First-principles data

harmonic transition-state theory on r²SCAN+rVV10//rev-vdW-DF2 predicts that the decomposition of surface-bound HCOOH to surface-bound HCOO and H on Mo(110) with 10.7 coadsorbed F atoms per nm² (surface cell area 1.12 nm²) (remark: the same calculation in rev-vdW-DF2 missed its lab check on clean surfaces' barriers; the layer has a lower arrangement that the search missed; the barrier may be too high, as the path starts above the reactants' lowest state; any barrier to entering the layer is left out) has a log10 of the unblocked reaction probability per gas-surface encounter at 300 °C (no blocking by the layer) of 0.0.
harmonic transition-state theory on r²SCAN+rVV10//rev-vdW-DF2 predicts that the reaction Ru(cymene)(chd)* → Ru(cyclo[C(CH(CH3)2)CHCHC(CH2)CHCH])(chd)* + H* on Ru(0001) precovered with 10.1 H per nm² (1.59 nm² cell, chd: 1,3-cyclohexadiene, cymene: p-cymene) (remark: the same calculation in rev-vdW-DF2 missed its lab check on clean surfaces' barriers; the search may have missed a lower arrangement of the layer; any barrier to entering the layer is left out; may be too fast, as any rise to the separated fragments isn't counted) has a log10 of the unblocked reaction probability per gas-surface encounter at 300 °C (no blocking by the layer) of 0.0.